monoclinic HfO2 (P21/c), B on Hf's site, charge +1, spin 1, about C1 symmetry, nucleus: Hf with 7 O at 2.03 to 2.25 Å, 6.3 Å from the atom with the most spin; DD-PBE0 on HSE06 geometries (remark: a lower, rearranged state exists; the isotropic part lacks core polarization); isotropic hyperfine coupling constant of ¹⁷⁷Hf: 15.7 MHz; ¹⁷⁷Hf dipolar HFC A$_{dip}$ (A∥ = A$_{iso}$ + 2A_dip): 2.52 MHz
monoclinic HZO (Pc, no. 7), N-on-O substitution ($\mathrm{N_{O}}$), polar orthorhombic phase, Hf and Zr in alternate (001) planes, charge 0, spin 1/2, on the O site with 2 Hf and 1 Zr at a mean 2.11 Å, about C1 symmetry, nucleus: Hf with 1 N at 2.10 Å and 6 O at 2.11 to 2.24 Å, 2.1 Å from the atom with the most spin; HSE06 (remark: this charge is never the stable one; the isotropic part lacks core polarization); isotropic hyperfine coupling constant of ¹⁷⁷Hf: -26.2 MHz; ¹⁷⁷Hf dipolar HFC A$_{dip}$ (A∥ = A$_{iso}$ + 2A_dip): 0.65 MHz